formula	symmetry	functional	minimum over directions of the phonon-limited resistivity ρ at 300 K (r2SCAN, with SOC correction if any) [μΩ·cm]
Nb₂CAs MAX phase	-	DFT (r2SCAN)	14.88
GaPd₂Sm	Pnma	DFT (r2SCAN)	35.71